Computed values

- Si₅₀Te₃₀Ge₂₀ glass: r2SCAN with HSE06's shift (remark: a learned potential made the glass; this method failed a lab check: Tauc gap, between like materials) computed Tauc gap 0.805 eV
- amorphous Si71K29 oxide: r²SCAN (remark: a learned potential made the glass) static dielectric constant 5.72
- amorphous In50Zn35Al15 oxide: r²SCAN (remark: a learned potential made the glass) static dielectric constant 14.9
- Zr₀.₅₈Hf₀.₂₇La₀.₁₅O₁.₂₂N₀.₄₇ glass: r2SCAN with HSE06's shift (remark: a learned potential made the glass) computed Tauc gap 3.46 eV, refractive index at 633 nm 2.375
- amorphous As36Ge26Te38: r2SCAN+rVV10 (remark: a learned potential made the glass) density 5.191 g/cm³, Young's modulus 26.4 GPa, mean coordination 2.89, mean bond length 2.574 Å, formation energy 0.0767 eV/atom
- Si₀.₉₃Zr₀.₀₇O₁.₄₅N₀.₃₆ glass: r2SCAN+rVV10 (remark: a learned potential made the glass) density 2.600 g/cm³, Young's modulus 98.9 GPa, mean coordination of the cations 4.08, mean bond length 1.691 Å, formation energy -2.55 eV/atom
- B₀.₅₆Al₀.₄₄O₀.₉₅N₀.₃₇ glass: r²SCAN (remark: a learned potential made the glass) static dielectric constant 6.63
- HfO₂–SiO₂–Al₂O₃ glass (54 mol% HfO₂, 40.2 mol% SiO₂, 5.8 mol% Al₂O₃): r2SCAN with HSE06's shift (remark: a learned potential made the glass) computed Tauc gap 6.01 eV, refractive index at 633 nm 1.823
- Nb₂O₅–TiO₂–SiO₂ glass (37 mol% Nb₂O₅, 41.1 mol% TiO₂, 21.9 mol% SiO₂): r2SCAN with HSE06's shift (remark: a learned potential made the glass) computed Tauc gap 4.25 eV, refractive index at 633 nm 2.090
- amorphous Ta52Ba19Ti17Ge12 oxide: r2SCAN+rVV10 (remark: a learned potential made the glass) density 6.336 g/cm³, Young's modulus 74.3 GPa, mean coordination of the cations 5.92, mean bond length 2.180 Å, formation energy -3.01 eV/atom
- Ge₂₂Sb₂₂Te₃₂Se₂₄ glass (at.%): r2SCAN with HSE06's shift (remark: a learned potential made the glass) refractive index at 1550 nm 3.953
- Si₀.₇₂Y₀.₂₈O₀.₇₁N₀.₇₇ glass: r²SCAN (remark: a learned potential made the glass) static dielectric constant 11.3
- Ge₄₀Te₄₃S₁₇ glass (at.%): r2SCAN+rVV10 (remark: a learned potential made the glass) density 4.885 g/cm³, Young's modulus 24.0 GPa, mean coordination 2.79, mean bond length 2.552 Å, formation energy -0.0250 eV/atom
- amorphous Al67Hf33 oxide: r2SCAN+rVV10 (remark: a learned potential made the glass) density 5.678 g/cm³, Young's modulus 157 GPa, mean coordination of the cations 5.20, mean bond length 1.930 Å, formation energy -3.40 eV/atom
- SnO₂–HfO₂–ZnO glass (68 mol% SnO₂, 23 mol% HfO₂, 9 mol% ZnO): r²SCAN (remark: a learned potential made the glass) static dielectric constant 15.6
- Si₀.₇₂Al₀.₁₇B₀.₁₁O₀.₉₁N₀.₆₃ glass: r2SCAN with HSE06's shift (remark: a learned potential made the glass) computed Tauc gap 4.99 eV, refractive index at 633 nm 1.730
- SnO₂-In₂O₃-Ga₂O₃ glass (molar ratio 74.2:17:8.8): r2SCAN with HSE06's shift (remark: a learned potential made the glass) refractive index at 633 nm 2.075
- Ge₃₂Te₂₅.₈Se₄₂.₂ glass (at.%): r2SCAN+D3 (remark: a learned potential made the glass) formation energy -0.0873 eV/atom
- HfO₂–Al₂O₃–Y₂O₃ glass (81.7 mol% HfO₂, 10.1 mol% Al₂O₃, 8.3 mol% Y₂O₃): r2SCAN+rVV10 (remark: a learned potential made the glass) density 8.057 g/cm³, Young's modulus 146 GPa, mean coordination of the cations 6.10, mean bond length 2.099 Å, formation energy -3.67 eV/atom
- SiO₂–B₂O₃–La₂O₃–ZnO glass (76.7 mol% SiO₂, 12.2 mol% B₂O₃, 4.1 mol% La₂O₃, 7 mol% ZnO): r2SCAN+rVV10 (remark: a learned potential made the glass) density 2.627 g/cm³, Young's modulus 56.0 GPa, mean coordination of the cations 3.93, mean bond length 1.696 Å, formation energy -2.88 eV/atom
- SiO₂–ZrO₂–MgO–TiO₂ glass (65 mol% SiO₂, 25 mol% ZrO₂, 5 mol% MgO, 5 mol% TiO₂): r2SCAN+rVV10 (remark: a learned potential made the glass) density 3.097 g/cm³, Young's modulus 76.2 GPa, mean coordination of the cations 4.51, mean bond length 1.805 Å, formation energy -3.13 eV/atom
- Si₈As₁₆Te₅₉.₃Se₁₆.₇ glass (at.%): HSE06 (remark: a learned potential made the glass) computed gap without tail states 1.45 eV
- SiO₂–La₂O₃–Ta₂O₅ glass (60.1 mol% SiO₂, 24.5 mol% La₂O₃, 15.4 mol% Ta₂O₅): r²SCAN (remark: a learned potential made the glass) formation energy -3.232 eV/atom
- amorphous Al50Si50 oxynitride with 44% N: r2SCAN with HSE06's shift (remark: a learned potential made the glass) computed Tauc gap 5.09 eV, refractive index at 633 nm 1.804